Simulation summary

Task: estimate the vdW-DF-cx result for the Al_Zn defect in MgAuZn₂ [No. 139] (1 in every 16 substituted).
Answer: density of states within about 0.4 eV of the Fermi level 0.250 states/eV per atom

Q: What does TM give for Zn substituting for Co (site 9 of 11) in Co11Pd3 [P3m1] (9.09% Zn)?
A: The density of states within about 0.4 eV of the Fermi level is 0.823 states/eV per atom, the spin polarisation near the Fermi level is -57.68 %, the net spin moment of the cell is 17.74 μB and the largest spin moment on one atom is 1.814 μB.

Q: What does optPBE-vdW give for Ta5Ru6Pt [Immm]?
A: The density of states within about 0.4 eV of the Fermi level is 0.634 states/eV per atom.

Task: estimate the vdW-DF3-opt1 result for the C_Al× defect in Zr₃W₃Al₂C₄ [No. 164] (calculated in a cell of 48 atoms).
Answer: density of states within about 0.4 eV of the Fermi level 0.412 states/eV per atom